Simulation summary

We ran r2SCAN+rVV10 on the (100) surface plane of SiAs2Se4 (P4_2/m) and found that its surface formation energy is 0.28 J/m².
We ran r2SCAN on the (112) surface of D022 VPt3 (I4/mmm) and found that its surface formation energy is 1.90 J/m².
When the (3-2-12) surface of Mg3NiTi4O12 (R-3) is calculated with r2SCAN, the surface formation energy is 1.35 J/m².
When the (010) surface of Zn3Re4Si5O6N10 (Pm) is calculated with PBEsol, the surface formation energy is 2.50 J/m².
When the (100) surface plane of YScS3 (Fddd) is calculated with r2SCAN, the surface formation energy is 0.49 J/m².
We ran r2SCAN+rVV10 on the (101) surface plane of Ga3Al5Sb8 (P-4) and found that its surface formation energy is 0.87 J/m².
We ran r2SCAN on the (103) surface plane of V5GaC2 (Immm) and found that its surface formation energy is 2.58 J/m².
We ran PBEsol on the (11-23) surface plane of TaNi2Be (P6_3/mmc) (treated as non-magnetic) and found that its surface formation energy is 2.90 J/m².